DFT results

Calculations on the etch step (*O)3Si(NH2) + HF(g) → (*O)2SiF(NH2) + *OH (HF breaking the Si-O back bond) on α-cristobalite SiO₂(101) with 4.9 NH₂ per nm² (1.63 nm² cell) with r2SCAN+rVV10 (remark: the saddle covers only a later part of the step; the surface is metastable, as it has a lower form; charges from the smooth valence density) yield a Bader charge QB (reacting O, TS) of -1.48 e, a Bader charge QB (reacting Si, TS) of 3.21 e, a Bader charge QB (reacting F, TS) of -0.87 e and a Bader charge QB (reacting H, TS) of 0.67 e.